First-principles data

compound, system, functional, remark, result
polar o-phase (Pca21) ZrO2 (001) film with 6 layers of metal ions and vacuum on both sides, "polar axis ∥ c, adsorbate-free, P+ and P− faces refer to the as-cut slab", LDA on r²SCAN+rVV10 geometries, "not checked against measurements; the film left that phase as it relaxed, and what it became depends on the search", "surface excess energy per unit area relative to the parent crystal, averaged over both sides 1.697 J/m^2; E_rel (reference: bulk monoclinic P21/c) 511.4 meV per cation"
freestanding (101)-oriented monoclinic HfO2 (P21/c) thin film with a thickness of 3 cation layers, bare surfaces, LDA on r²SCAN+rVV10 geometries, "not checked against measurements; the film left that phase as it relaxed, and what it became depends on the search", "surface excess energy per unit area relative to the parent crystal, averaged over both sides 1.499 J/m^2; E_rel (reference: bulk monoclinic P21/c) 1273.1 meV per cation"
substrate-free film of 6 cation layers cut parallel to (0001) from a wurtzite-type ZnO crystal (P63mc), "2×2 supercell, 4 F⁻ adsorbed on the positive surface and as many H⁺ on the negative surface per 36 Å² cell", LDA on r²SCAN+rVV10 geometries, "not checked against measurements; the relaxation didn't fully converge; unsure, as the film's gap is nearly or fully closed in r2SCAN+rVV10; without spin, though a triplet is lower in r2SCAN+rVV10; includes the effect of the field from its faces' net charge", "surface excess energy per unit area relative to the parent crystal and gaseous HF at 0 K, averaged over both sides 0.901 J/m^2; E_rel (refs. bulk P63mc WZ and free HF, 0 K) 169.5 meV per cation"
polar o-phase (Pca21) Hf0.5Zr0.5O2 (011) film with 16 layers of metal ions and vacuum on both sides, "polar axis along c, alternating Hf and Zr planes, clean surfaces", r²SCAN+rVV10, "not checked against measurements; unsure, as the film's gap is nearly or fully closed in r2SCAN+rVV10; includes the effect of the field from its faces' net charge; it may have no barrier to the lower form; only metastable", "surface excess energy per unit area relative to the parent crystal, averaged over both sides 2.297 J/m^2; E_rel (reference: bulk monoclinic P21/c) 374.6 meV per cation; excess energy over the most stable geometry identified for the same slab 53 meV per cation"
"cubic GaN (110) slab model (rock salt, Fm-3m, 16 cation layers, no substrate)", bare surfaces, PBEsol on r²SCAN+rVV10 geometries, not checked against measurements; the film's outer layers changed phase, "surface excess energy per unit area relative to the parent crystal, averaged over both sides 0.649 J/m^2; energy difference ΔE relative to the bulk P63mc wurtzite polymorph 937.0 meV per cation; abs(E_vac(top face) − E_vac(bottom face)) 0.00 eV"